Simulation summary

With PET-MAD-S 1.6 (machine-learned potential), we obtain for the (101) surface of YRuSb2 (P4/nmm) (11.8 Å film) a surface formation energy of 0.92 J/m^2.

With LDA, we obtain for the (110) surface of Sc5Ag4In (P4/mmm) (4.8 Å film) (remark: doubtful: it includes the strain energy of another functional's geometry) a surface formation energy of 1.34 J/m^2.